Simulation summary

crystal	symmetry	theory	ε′(633 nm)	dielectric loss factor ε″ at 633 nm wavelength
tetragonal V2MoO6	P4_2/mnm, No. 136	r2SCAN+U	3.4	2.3
tetragonal Pd2AgAl3	P4/mmm, No. 123	DFT-r2SCAN	-0.33	13
Pr2Pt2In	P4/mbm	DFT-r2SCAN	-1.4	17
tetragonal Ba4GaSb4	P4_2/nmc, No. 137	r2SCAN+rVV10	8.8	5.9
cubic Sc4AgAl12	Im-3m, No. 229	DFT-r2SCAN	-6.0	32
tetragonal Sr2MgAu2	P4/mbm, No. 127	DFT-r2SCAN	-11	13
TiV5W4	P4/mmm	DFT-r2SCAN	1.7	22
tetragonal Ta3Pd2	I4/mmm, No. 139	DFT-r2SCAN	4.9	18
orthorhombic Ca5In2	Ibam, No. 72	DFT-r2SCAN	-6.2	15
monoclinic La8RhAg2	C2/m, No. 12	DFT-r2SCAN	-11	21
tetragonal La2Pt3AuGa4	P-4m2, No. 115	DFT-r2SCAN	-7.8	13
ScNiPtSn	F-43m	DFT-r2SCAN	-0.91	16
SrIr4SnP2	P4/mmm	DFT-r2SCAN	5.8	15
monoclinic Ca4RuGa	C2/c, No. 15	DFT-r2SCAN	-3.7	15
monoclinic LaPdAu3	P2_1/m, No. 11	DFT-r2SCAN	0.53	14
orthorhombic Zr3RhGa3	Cmcm, No. 63	DFT-r2SCAN	-2.8	15
Ir5B4	P63/mmc	DFT-r2SCAN	1.1	16
monoclinic TaPd8Au2	C2/m, No. 12	DFT-r2SCAN	-10	29
hexagonal Nb4AlGeC2	P-6m2, No. 187	DFT-r2SCAN	3.4	17
orthorhombic YPdIn4	Cmcm, No. 63	DFT-r2SCAN	-7.5	31
orthorhombic PrNi2In	Pmma, No. 51	DFT-r2SCAN	-1.9	18
triclinic Ag6ZnSn	P-1, No. 2	DFT-r2SCAN	-18	13
hexagonal TiPt3	P6_3/mmc, No. 194	DFT-r2SCAN	17	42
CaSc3In4	R-3m	DFT-r2SCAN	0.74	20